DFT results

With r²SCAN, we obtain for TaNb2MoCo2 (space group Fmm2) a field gradient Vzz (Ta) of 6.83 ×10²¹ V/m², a field gradient's asymmetry (Ta) of 1, a quadrupole coupling size (Ta) of 523 MHz, a highest NQR line (Ta) of 100 MHz, a field gradient Vzz (Nb) of 6.04 ×10²¹ V/m² and a field gradient's asymmetry (Nb) of 0.68.

Calculations on Ba2(C2O4)2·7H2O (space group C2/c) with r²SCAN+rVV10 yield a hole mass (at 2° from c) of 9.2 m_e, a hole mass (along b) of 23 m_e and a hole mass (at 2° from the normal to the bc plane) of 24 m_e.

With r²SCAN, we obtain for CaNi9Si3 (space group C2/m) a states at the Fermi level per eV per atom of its element (Ca 3d) of 0.12, a states at the Fermi level per eV per atom of its element (Ni 3d) of 0.59 and a states at the Fermi level per eV per atom of its element (Si 3p) of 0.26.

With r²SCAN+rVV10, we obtain for the 121Sb Mössbauer spectrum of rhombohedral antimony tritelluride (space group R-3m) an isomer shift against InSb (Sb) of -6.12 mm/s, a quadrupole coupling (Sb) of -0.43 mm/s, a field gradient Vzz (Sb) of 0.98 ×10²¹ V/m² and a field gradient's asymmetry (Sb) of 0.00.

With r²SCAN+rVV10, we obtain for C14H12F2MnO6 (space group P21/c) a mean Bader basin volume (Mn) of 9.8 Å³, a mean Bader basin volume (H) of 4.8 Å³, a mean Bader basin volume (C) of 9.6 Å³, a mean Bader basin volume (O) of 15.6 Å³ and a mean Bader basin volume (F) of 15.7 Å³.

With r²SCAN+rVV10, we obtain for C30H18N6 (space group P-1) a hole mass (at 2° from [1−10]) of 2.8 m_e and a hole mass (along [110]) of 11 m_e.

Calculations on Sc6FeRh5 (space group Immm) with r²SCAN yield a states at the Fermi level per eV per atom of its element (Sc 3d) of 0.19, a states at the Fermi level per eV per atom of its element (Fe 3d) of 0.32 and a states at the Fermi level per eV per atom of its element (Rh 4d) of 0.13.

Calculations on 1T-VSeS (space group P3m1) with r²SCAN+rVV10 yield an absorption of a small sphere in water (400 to 700 nm) of 16 μm²/μm³ and an absorption of a small sphere in water (700 to 1350 nm) of 4.4 μm²/μm³.

Calculations on YNi3Zn2 (space group Cmmm) with r²SCAN yield an elastic constant (C44) of 69.4 GPa, an elastic constant (C55) of 52.7 GPa and an elastic constant (C66) of 62.6 GPa.

Calculations on La2Cu4GaSn3 (space group P-4m2) with r²SCAN yield a states at Fermi level with spin-orbit coupling of 0.38 per eV per atom.

Calculations on C34H22N2S6 (space group P-1) with r²SCAN+rVV10 yield an electrons per atom (filled shells, S 3p) of 4.0 and a band centre from the valence band top (filled shells, S 3p) of -2.91 eV.

Calculations on Sc4RhZn3 (space group P4/mmm) with r²SCAN yield a nearest neighbours (Sc–Rh) of 2.80 Å and a nearest neighbours (Sc–Zn) of 2.86 Å.

Calculations on GaZr2Te4 (space group C2/m) with r²SCAN+rVV10 yield an elastic constant (C46) of -3.5 GPa.

With r²SCAN, we obtain for Sc2CoRu (space group Fm-3m) an electrons per atom (filled shells, Sc 3d) of 1.9, a band centre from the Fermi level (filled shells, Sc 3d) of -1.83 eV, an electrons per atom (filled shells, Co 3d) of 7.9, a band centre from the Fermi level (filled shells, Co 3d) of -1.69 eV, an electrons per atom (filled shells, Ru 4d) of 7.6 and a band centre from the Fermi level (filled shells, Ru 4d) of -1.91 eV.

With r²SCAN, we obtain for BaNi2Ge2 (space group C2/m) a resistivity times mean free path along worst axis of 24.2 ×10⁻¹⁶ Ω m².

Calculations on C24H32CuN8O4S2 (space group P-1) with r²SCAN+rVV10 yield a hole mass (along c) of 4.3 m_e and a hole mass (at 14° from the normal to the ac plane) of 40 m_e.

Calculations on NiZnGa4 (space group P4/mcc) with r²SCAN yield a computed band gap of 0.00 eV.

With r²SCAN, we obtain for Ta2Cr3Ge (space group P63/mmc) a mean interband ε2 from 800 to 2500 nm of 47.

With r²SCAN, we obtain for CaLa2ZrO6 (space group R3) a mean electron mass of 8.70 m_e.

Calculations on EuZrSe3 (space group Pnma) with r²SCAN yield a unscreened plasma energy of free electrons of 0.49 eV, a least unscreened plasma energy over polarisations of 0.14 eV, a lowest plasmon of 17.11 eV, a sunlight absorbed by an opaque piece of 70 %, a daylight through a 10 nm film of 54 % and a width of hyperbolic range of 0.00 eV.

Calculations on NiPd4Cu5 (space group P4/mmm) with r²SCAN yield a mean Bader basin volume (Ni) of 11.2 Å³, a mean Bader basin volume (Pd) of 15.6 Å³ and a mean Bader basin volume (Cu) of 10.9 Å³.

Calculations on W7Cr (space group R-3m) with r²SCAN yield a reflectance (450 nm) of 54 %, a reflectance (550 nm) of 57 %, a reflectance (633 nm) of 57 % and a reflectance (650 nm) of 57 %.

With r²SCAN+U, we obtain for KCo(CO3)(PO4) (space group P-1) an electron density of states mass of 2.6 m_e, an effective density of conduction states at 300 K of 1.1e+20 per cm³, a distance to the next conduction band of its spin of 0.16 eV, a distance to the conduction bottom of the other spin of 0.45 eV, a hole mass of 4.6 m_e and a hole density of states mass of 4.5 m_e.

With r²SCAN, we obtain for SrSbS3 (space group Pnma) a wavelength (dip in reflectance) of 500 nm and a reflectance (dip in reflectance) of 25 %.

With r²SCAN shifted to the HSE06 gap, we obtain for Cs2BaCeF8 (space group I-4m2) an onset of direct absorption at 1 per μm of 4.56 eV, a computed onset above band gap of 0.01 eV, an onset of direct absorption at 10 per μm of 4.61 eV, a direct absorption at 589 nm of 0.00 per μm and an efficiency of an ideal solar cell 0.5 μm thick by direct absorption of 0.0 %.

With r²SCAN, we obtain for V3Mn3Si2 (space group R32) a plasma frequency of 3.41 eV, a rms Fermi velocity of 2.86 ×10⁵ m/s, a resistivity times mean free path of 12.8 ×10⁻¹⁶ Ω m², a lowest plasma frequency of 3.19 eV, a highest plasma frequency of 3.80 eV and a resistivity times mean free path along best axis of 10.1 ×10⁻¹⁶ Ω m².

With r²SCAN+rVV10, we obtain for RbNaInI6 (space group P1) a states at the Fermi level of 0.056 per eV per atom.

With r²SCAN+U, we obtain for gadolinium ferroborate (space group P3121) a largest spin moment within a sphere of 6.90 μB.

With r²SCAN, we obtain for TiPd2Pt (space group Cmcm) a permittivity at 633 nm (ε1) of 5.9 and a permittivity at 633 nm (ε2) of 42.

Calculations on calcite-type aluminium orthoborate (space group R-3c) with r²SCAN yield a quadrupole coupling size (B) of 2.91 MHz, a highest NQR line (B) of 1.45 MHz, a field gradient Vzz (O) of -8.33 ×10²¹ V/m², a field gradient's asymmetry (O) of 0.43, a quadrupole coupling size (O) of 5.16 MHz and a highest NQR line (O) of 1.50 MHz.

With r²SCAN, we obtain for Sc3TaO7 (space group Cmcm) an electron density of states mass of 1.4 m_e, an effective density of conduction states at 300 K of 4e+19 per cm³, a distance to the next conduction band of 0.36 eV, a hole mass of 1.8 m_e, a hole density of states mass of 1.9 m_e and an effective density of valence states at 300 K of 6.5e+19 per cm³.

With r²SCAN, we obtain for BaZr4(AsO4)6 (space group R-3) a mean Bader charge (Ba) of 1.71 e, a mean Bader charge (Zr) of 2.79 e, a mean Bader charge (As) of 2.92 e and a mean Bader charge (O) of -1.27 e.